Calculated properties

When Li3NbO4 (lithium orthoniobate) (space group No. 217) is calculated with DFT-HSE06, the calculated least direct gap is 5.65 eV, the density is 4.00 g/cm³ and the energy above competing phases is -31 meV/atom.